We ran DFT (r2SCAN) on BaAuSbTe3 [P21/c] and found that its G-modulus is 14 GPa and its tensile modulus is 36 GPa.